First-principles data

At the ωB97M-V//ωB97X-D3(BJ) level, gaseous InH3(PH3) (name: trihydrido(phosphine)indium) (remark: not checked against measurements) shows a vertical ionization energy of 9.86 eV, an adiabatic ionization energy (cation is a weakly bound complex of fragments) of 7.45 eV, an adiabatic electron affinity (AEA) with the anion as a loose complex of fragments of 0.27 eV and a vertical photodetachment energy of the anion (loosely associated fragments) of 1.27 eV. At the B2GP-PLYP-D3(BJ)//ωB97X-D3(BJ) level, gaseous SeF3 (name: selenium trifluoride) (remark: not checked against measurements) shows a vertical ionization energy of 11.15 eV, a first adiabatic ionization energy of 8.80 eV, a vertical first electron affinity of 2.57 eV and an E(neutral) − E(anion) at the anion's equilibrium geometry of 3.47 eV. At the B2GP-PLYP-D3(BJ)//ωB97X-D3(BJ) level, gaseous InF(OH) (name: fluoro(hydroxo)indium) (remark: not checked against measurements) shows a vertical ionization energy of 9.31 eV, a first adiabatic ionization energy of 8.35 eV, a vertical first electron affinity of 2.33 eV, an EA (adiabatic) of 2.83 eV and an E(neutral) − E(anion) at the anion's equilibrium geometry of 3.18 eV. At the PBE0-D3(BJ)//ωB97X-D3(BJ) level, gaseous PdO(OH) (name: hydroxooxopalladium) (remark: not checked against measurements) shows a vertical ionization energy of 10.05 eV, a first adiabatic ionization energy of 9.99 eV, a vertical first electron affinity of 2.52 eV, an EA (adiabatic) of 2.59 eV and an E(neutral) − E(anion) at the anion's equilibrium geometry of 2.67 eV. At the PBE0-D3(BJ)//ωB97X-D3(BJ) level, gaseous NbCl4(SMe) (name: tetrachloro(methanethiolato)niobium) (remark: not checked against measurements) shows a vertical ionization energy of 9.57 eV, a first adiabatic ionization energy of 8.71 eV, a vertical first electron affinity of 2.64 eV, an EA (adiabatic) of 3.01 eV and an E(neutral) − E(anion) at the anion's equilibrium geometry of 3.22 eV. According to ωB97M-V//ωB97X-D3(BJ), gaseous BH2(SMe) (name: (methanethiolato)borane) (remark: not checked against measurements) has a vertical ionization energy of 10.13 eV and a first adiabatic ionization energy of 9.68 eV. At the B2GP-PLYP-D3(BJ)//ωB97X-D3(BJ) level, gaseous SiMeBr3 (name: tribromo(methyl)silane) (remark: not checked against measurements) shows a vertical ionization energy of 10.38 eV, a first adiabatic ionization energy of 10.01 eV, an EA (adiabatic) of 0.72 eV and an E(neutral) − E(anion) at the anion's equilibrium geometry of 2.51 eV. At the PBE0-D3(BJ)//ωB97X-D3(BJ) level, gaseous SnF2(NH2)2 (name: diamidodifluorotin) (remark: not checked against measurements) shows a vertical ionization energy of 10.35 eV, a first adiabatic ionization energy of 9.56 eV, a vertical first electron affinity of 0.23 eV, an EA (adiabatic) of 1.18 eV and an E(neutral) − E(anion) at the anion's equilibrium geometry of 2.59 eV. At the PBE0-D3(BJ)//ωB97X-D3(BJ) level, gaseous BCl(NMe3) (name: chloro(trimethylamine)boron) (remark: not checked against measurements) shows a vertical ionization energy of 6.54 eV and a first adiabatic ionization energy of 5.78 eV. At the ωB97M-V//ωB97X-D3(BJ) level, gaseous InMe(vinyl) (name: methyl(vinyl)indium) (remark: not checked against measurements) shows a vertical ionization energy of 6.95 eV, a first adiabatic ionization energy of 5.89 eV, a vertical first electron affinity of 0.91 eV, an EA (adiabatic) of 1.40 eV and an E(neutral) − E(anion) at the anion's equilibrium geometry of 1.68 eV. According to r2SCAN-D4//ωB97X-D3(BJ), gaseous Nb(vinyl)Cl4 (name: tetrachloro(vinyl)niobium) (remark: not checked against measurements) has a vertical ionization energy of 9.83 eV, an adiabatic ionisation potential (AIP) for forming the rearranged cation of 8.42 eV, a vertical first electron affinity of 2.21 eV, an EA (adiabatic) of 2.64 eV and an E(neutral) − E(anion) at the anion's equilibrium geometry of 2.79 eV. At the ωB97M-V//ωB97X-D3(BJ) level, gaseous SiCl(OMe)3 (name: chlorotrimethoxysilane) (remark: not checked against measurements) shows a vertical ionization energy of 10.85 eV and a first adiabatic ionization energy of 9.96 eV. According to ωB97M-V//ωB97X-D3(BJ), gaseous HfCl3(NHMe) (name: trichloro(methylamido)hafnium) (remark: not checked against measurements) has a vertical ionization energy of 9.67 eV, a first adiabatic ionization energy of 9.05 eV, a vertical first electron affinity of 0.03 eV, an EA (adiabatic) of 0.64 eV and an E(neutral) − E(anion) at the anion's equilibrium geometry of 2.05 eV. According to PBE0-D3(BJ)//ωB97X-D3(BJ), gaseous SbEtCl2 (name: dichloro(ethyl)antimony) (remark: not checked against measurements) has a vertical ionization energy of 9.28 eV, a first adiabatic ionization energy of 8.91 eV, an EA (adiabatic) of 1.59 eV and an E(neutral) − E(anion) at the anion's equilibrium geometry of 3.19 eV. According to ωB97M-V//ωB97X-D3(BJ), gaseous FeCp(CO) (name: carbonyl(cyclopentadienyl)iron) (remark: not checked against measurements) has a vertical ionization energy of 7.39 eV. At the PBE0-D3(BJ)//ωB97X-D3(BJ) level, gaseous S2 (name: disulfur) (remark: not checked against measurements) shows a vertical ionization energy of 9.62 eV, a vertical first electron affinity of 1.40 eV and an E(neutral) − E(anion) at the anion's equilibrium geometry of 1.73 eV. At the ωB97M-V//ωB97X-D3(BJ) level, gaseous TiF4(NMe3) (name: tetrafluoro(trimethylamine)titanium) (remark: not checked against measurements) shows a vertical ionization energy of 10.64 eV, an adiabatic ionization energy (cation is a weakly bound complex of fragments) of 8.53 eV, a vertical first electron affinity of 0.35 eV, an EA (adiabatic) of 1.29 eV and an E(neutral) − E(anion) at the anion's equilibrium geometry of 2.10 eV. According to r2SCAN-D4//ωB97X-D3(BJ), gaseous FeCl (name: iron monochloride) (remark: not checked against measurements; a ground state's spin is unsure) has a vertical ionization energy of 8.14 eV, a first adiabatic ionization energy of 7.98 eV, a vertical first electron affinity of 1.65 eV and an EA (adiabatic) of 1.67 eV. At the ωB97M-V//ωB97X-D3(BJ) level, gaseous IrO3 (name: iridium trioxide) (remark: not checked against measurements; unsure, as CCSD(T) disagrees; the double hybrid and the other functionals disagree) shows a vertical ionization energy of 10.94 eV and a first adiabatic ionization energy of 10.68 eV. According to ωB97M-V//ωB97X-D3(BJ), gaseous IrOCl4 (name: tetrachlorooxoiridium) (remark: not checked against measurements; spin-contaminated; lacks the spin-orbit correction) has a vertical ionization energy of 10.64 eV. According to r2SCAN-D4//ωB97X-D3(BJ), gaseous SnCl(NH2)2 (name: diamidochlorotin) (remark: not checked against measurements) has a vertical ionization energy of 8.03 eV, a first adiabatic ionization energy of 7.47 eV, a vertical first electron affinity of 1.72 eV, an EA (adiabatic) of 2.59 eV and an E(neutral) − E(anion) at the anion's equilibrium geometry of 3.29 eV. According to ωB97M-V//ωB97X-D3(BJ), gaseous WOCl4(NHMe2) (name: tetrachloro(dimethylamine)oxotungsten) (remark: not checked against measurements) has a vertical ionization energy of 10.79 eV, an adiabatic ionization energy (cation is a weakly bound complex of fragments) of 8.80 eV, a vertical first electron affinity of 3.23 eV, an EA (adiabatic) of 3.52 eV and an E(neutral) − E(anion) at the anion's equilibrium geometry of 3.73 eV. At the PBE0-D3(BJ)//ωB97X-D3(BJ) level, gaseous MoHCl (name: chlorohydridomolybdenum) (remark: not checked against measurements) shows a vertical ionization energy of 8.66 eV, an adiabatic ionisation potential (AIP) for forming the rearranged cation of 8.11 eV, a vertical first electron affinity of 1.08 eV, an EA (adiabatic) of 1.77 eV and an E(neutral) − E(anion) at the anion's equilibrium geometry of 2.60 eV. At the r2SCAN-D4//ωB97X-D3(BJ) level, gaseous Co(CO)2(NO) (name: dicarbonyl(nitrosyl)cobalt) (remark: not a one-electron transition, so may not be a spectrum's first strong band) shows a vertical ionization energy of 8.28 eV. At the r2SCAN-D4//ωB97X-D3(BJ) level, gaseous SnCl2 (name: tin dichloride) (remark: not checked against measurements) shows a vertical ionization energy of 10.02 eV, a first adiabatic ionization energy of 9.82 eV, a vertical first electron affinity of 1.42 eV, an EA (adiabatic) of 1.65 eV and an E(neutral) − E(anion) at the anion's equilibrium geometry of 1.77 eV. At the PBE0-D3(BJ)//ωB97X-D3(BJ) level, gaseous CF2Cl2 (name: dichlorodifluoromethane) shows a vertical ionization energy of 11.86 eV and a first adiabatic ionization energy of 11.39 eV. At the CCSD(T)//ωB97X-D3(BJ) level, gaseous V(OiPr) (name: isopropoxovanadium) (remark: not checked against measurements) shows a vertical ionization energy of 6.55 eV, a first adiabatic ionization energy of 6.24 eV, a vertical first electron affinity of 0.77 eV, an EA (adiabatic) of 0.87 eV and an E(neutral) − E(anion) at the anion's equilibrium geometry of 0.92 eV. According to ωB97M-V//ωB97X-D3(BJ), gaseous GaH2(NMe2) (name: (dimethylamido)dihydridogallium) has a vertical ionization energy of 8.30 eV. At the ωB97M-V//ωB97X-D3(BJ) level, gaseous BH3(thf) (name: trihydrido(tetrahydrofuran)boron) (remark: not checked against measurements) shows a vertical ionization energy of 10.22 eV and a first adiabatic ionization energy of 8.56 eV. According to CCSD(T)//ωB97X-D3(BJ), gaseous NbH3 (name: niobium trihydride) (remark: not checked against measurements; a structure keeps a stray imaginary mode) has a vertical ionization energy of 8.26 eV, a first adiabatic ionization energy of 7.99 eV, a vertical first electron affinity of 1.24 eV and an EA (adiabatic) of 1.38 eV. At the B2GP-PLYP-D3(BJ)//ωB97X-D3(BJ) level, gaseous ZrCl(NH2) (name: amidochlorozirconium) (remark: not checked against measurements; a ground state's spin is unsure) shows a vertical ionization energy of 6.77 eV, a first adiabatic ionization energy of 6.54 eV, a vertical first electron affinity of 0.81 eV and an EA (adiabatic) of 0.97 eV. According to CCSD(T)//ωB97X-D3(BJ), gaseous SnI2 (name: tin diiodide) (remark: not checked against measurements) has a vertical ionization energy of 8.83 eV, an adiabatic ionisation potential (AIP) for forming the rearranged cation of 8.75 eV and an EA (adiabatic) of 1.91 eV.